{"compound": "RaAuSeF", "space_group": "P4/nmm", "system": "-0.5% (110) biaxial strain", "method": "DFT (r2SCAN)", "calculated bandgap [eV]": 0.59}
{"compound": "Rh2CuAl3", "space_group": "P-3m1", "method": "PET-OMat-S (machine-learned potential)", "average volume per atom [Å³/atom]": 13.5}